{"compound": "GdAgS₂", "space_group": "R3̄m", "method": "r2SCAN+rVV10", "calculated band gap E_g [eV]": 2.2}